DFT results

HSE06 gives B_In in ordered In0.25Al0.75As (P-43m) (an ordered alloy) a distance from the B atom to its nearest neighbour, As (charge 0) of 2.17 Å and a displacement of the B atom from the lattice site (charge 0) of 0.02 Å.